[r2SCAN] ZrO2:(Sr,Nb) in the polar Pca2₁ phase, on 6.25% and 12.5% of cation sites respectively, stress-free, one quasi-random Zr26Nb4Sr2O64 cell, uniform polarization reversal with oxygen crossing the cation planes, through Pbcm (remark: the same calculation in r2SCAN+rVV10 missed its lab check; real films switch at far lower fields): intrinsic coercive field from the maximum slope of the switching path, forward = 12.8 MV/cm, theoretical intrinsic coercivity from the steepest slope of the polarization-reversal path, backward = 16.1 MV/cm
[PBEsol] wurtzite GaN co-doped with Sr (8.33% of cation sites) and Si (8.33% of cation sites), stress-free, one quasi-random Ga40Sr4Si4N48 cell, uniform polarization reversal through the layered hexagonal structure (remark: the same calculation in r2SCAN+rVV10 missed its lab check; real films switch at far lower fields): intrinsic coercive field from the maximum slope of the switching path, forward = 43.4 MV/cm, theoretical intrinsic coercivity from the steepest slope of the polarization-reversal path, backward = 45.8 MV/cm
[r2SCAN] polar orthorhombic (Pca21) ZrO2 with Be on 3.12% of the cation sites and compensating vacancies on 1.56% of the O sites, (001) film at 0% biaxial strain, one quasi-random Zr31BeO63 cell, uniform polarization reversal with oxygen crossing the cation planes, through Pbcm (remark: the same calculation in r2SCAN+rVV10 missed its lab check; real films switch at far lower fields): intrinsic coercive field from the maximum slope of the switching path, forward = 22.8 MV/cm, theoretical intrinsic coercivity from the steepest slope of the polarization-reversal path, backward = 14.0 MV/cm
[LDA] polar orthorhombic (Pca21) Hf0.5Zr0.5O2 with Mg on 3.12% of the cation sites and compensating vacancies on 1.56% of the O sites, (001) film at +1% biaxial strain, one quasi-random Zr16Hf15MgO63 cell, uniform polarization reversal with oxygen crossing the cation planes, through Pbcm (remark: the same calculation in r2SCAN+rVV10 missed its lab check; real films switch at far lower fields): intrinsic coercive field from the maximum slope of the switching path, forward = 16.0 MV/cm, theoretical intrinsic coercivity from the steepest slope of the polarization-reversal path, backward = 16.0 MV/cm
[LDA] polar orthorhombic (Pca21) HfO2 with Sc on 6.25% of the cation sites and compensating vacancies on 1.56% of the O sites, (111) film at +1% biaxial strain, one quasi-random Hf30Sc2O63 cell, uniform polarization reversal with oxygen crossing the cation planes, through Pbcm (remark: the same calculation in r2SCAN+rVV10 missed its lab check; real films switch at far lower fields): intrinsic coercive field from the maximum slope of the switching path, forward = 20.5 MV/cm, theoretical intrinsic coercivity from the steepest slope of the polarization-reversal path, backward = 20.1 MV/cm
[r2SCAN+rVV10] tin-doped HfO2 in the polar Pca2_1 phase, Sn on 6.25% of cation sites, (111) film at 0% biaxial strain, one quasi-random Hf30Sn2O64 cell, uniform polarization reversal with oxygen crossing the cation planes, through Pbcm (remark: this method missed its lab check; real films switch at far lower fields): intrinsic coercive field from the maximum slope of the switching path, forward = 17.2 MV/cm, theoretical intrinsic coercivity from the steepest slope of the polarization-reversal path, backward = 17.5 MV/cm
[PBEsol] wurtzite-structure Zn0.67Mg0.33O with 4.17% cation-site occupancy by lanthanum and 2.08% charge-compensating metal-site vacancies, stress-free, one quasi-random Zn29Mg16La2O48 cell, uniform polarization reversal through the layered hexagonal structure (remark: the same calculation in r2SCAN+rVV10 missed its lab check; real films switch at far lower fields): intrinsic coercive field from the maximum slope of the switching path, forward = 10.0 MV/cm, theoretical intrinsic coercivity from the steepest slope of the polarization-reversal path, backward = 9.7 MV/cm
[PBEsol] polar orthorhombic (Pca21) ZrO2 with Ge on 3.12% of the cation sites and Sn on 3.12% of the cation sites, stress-free, one quasi-random Zr30GeSnO64 cell, uniform polarization reversal with the polar and spacer layers swapping roles (remark: the same calculation in r2SCAN+rVV10 missed its lab check; real films switch at far lower fields): intrinsic coercive field from the maximum slope of the switching path, forward = 8.2 MV/cm, theoretical intrinsic coercivity from the steepest slope of the polarization-reversal path, backward = 7.8 MV/cm
[r2SCAN] wurtzite GaN co-doped with Mg (25% of cation sites) and Ge (25% of cation sites), stress-free, one quasi-random Ga24Mg12Ge12N48 cell, uniform polarization reversal through the layered hexagonal structure (remark: the same calculation in r2SCAN+rVV10 missed its lab check; real films switch at far lower fields): intrinsic coercive field from the maximum slope of the switching path, forward = 39.6 MV/cm, theoretical intrinsic coercivity from the steepest slope of the polarization-reversal path, backward = 38.2 MV/cm
[LDA] polar orthorhombic (Pca21) Hf0.5Zr0.5O2 with Sr on 6.25% of the cation sites and Nb on 12.5% of the cation sites, stress-free, one quasi-random Hf13Zr13Nb4Sr2O64 cell, uniform polarization reversal through the tetragonal structure (remark: the same calculation in r2SCAN+rVV10 missed its lab check; probably an upper bound; real films switch at far lower fields): intrinsic coercive field from the maximum slope of the switching path, forward = 8.0 MV/cm, theoretical intrinsic coercivity from the steepest slope of the polarization-reversal path, backward = 12.9 MV/cm
[PBEsol] HfO2:(La,V) in the polar Pca2₁ phase, on 6.25% and 6.25% of cation sites respectively, stress-free, one quasi-random Hf28La2V2O64 cell, uniform polarization reversal with oxygen crossing the cation planes, through Pbcm (remark: the same calculation in r2SCAN+rVV10 missed its lab check; real films switch at far lower fields): intrinsic coercive field from the maximum slope of the switching path, forward = 14.9 MV/cm, theoretical intrinsic coercivity from the steepest slope of the polarization-reversal path, backward = 10.7 MV/cm
[r2SCAN] wurtzite ZnO doped with 25% Ca on the cation sites, (0001) film at +1% biaxial strain, one quasi-random Zn36Ca12O48 cell, uniform polarization reversal through the layered hexagonal structure (remark: the same calculation in r2SCAN+rVV10 missed its lab check; real films switch at far lower fields): intrinsic coercive field from the maximum slope of the switching path, forward = 17.2 MV/cm, theoretical intrinsic coercivity from the steepest slope of the polarization-reversal path, backward = 17.1 MV/cm
[r2SCAN+rVV10] ZrO2:(Sr,Mo) in the polar Pca2₁ phase, on 3.12% and 3.12% of cation sites respectively, stress-free, one quasi-random Zr30SrMoO64 cell, uniform polarization reversal with the polar and spacer layers swapping roles (remark: this method missed its lab check; real films switch at far lower fields): intrinsic coercive field from the maximum slope of the switching path, forward = 7.2 MV/cm, theoretical intrinsic coercivity from the steepest slope of the polarization-reversal path, backward = 6.7 MV/cm
[PBEsol] polar orthorhombic (Pca21) ZrO2 with La on 6.25% of the cation sites and compensating vacancies on 1.56% of the O sites, (001) film at 0% biaxial strain, one quasi-random Zr30La2O63 cell, uniform polarization reversal through the tetragonal structure (remark: the same calculation in r2SCAN+rVV10 missed its lab check; real films switch at far lower fields): intrinsic coercive field from the maximum slope of the switching path, forward = 6.6 MV/cm, theoretical intrinsic coercivity from the steepest slope of the polarization-reversal path, backward = 3.0 MV/cm
[r2SCAN+rVV10] wurtzite-structure ZnO with 12.5% cation-site occupancy by yttrium and 6.25% charge-compensating metal-site vacancies, stress-free, one quasi-random Zn39Y6O48 cell, uniform polarization reversal through the layered hexagonal structure (remark: this method missed its lab check; includes an atom's hop to another site; real films switch at far lower fields): intrinsic coercive field from the maximum slope of the switching path, forward = 15.7 MV/cm, theoretical intrinsic coercivity from the steepest slope of the polarization-reversal path, backward = 11.8 MV/cm
[r2SCAN+rVV10] polar orthorhombic (Pca21) ZrO2 with Nd on 6.25% of the cation sites and compensating vacancies on 1.56% of the O sites, (001) film at +2% biaxial strain, one quasi-random Zr30Nd2O63 cell, uniform polarization reversal through the tetragonal structure (remark: this method missed its lab check; the tetragonal structure is distorted; real films switch at far lower fields): intrinsic coercive field from the maximum slope of the switching path, forward = 19.1 MV/cm, theoretical intrinsic coercivity from the steepest slope of the polarization-reversal path, backward = 9.9 MV/cm